| formula | space group | functional | modulus of elasticity in shear [GPa] | tensile modulus [GPa] |
|---|---|---|---|---|
| Sc2CoIr5B2 | P4/mbm | r2SCAN | 112 | 292 |
| Sc₂Mg₂Ni | I4/mmm | r2SCAN+rVV10 | 33 | 84 |
| HeBa₃In₂O₆ | I4/mmm | r2SCAN+rVV10 | 43 | 113 |
| Hf₃Se₂ | I4/mmm | r2SCAN+D4 | 46 | 110 |
| Al₇C₃N₃ | P6₃mc | r2SCAN | 113 | 281 |
| Cu₂ZrCl₆ | P1 | r2SCAN+D4 | 11 | 29 |
| Sc₃TiNi₄ | P4/mmm | r2SCAN | 51 | 135 |
| YZrN2 | R-3m | PBEsol | 158 | 382 |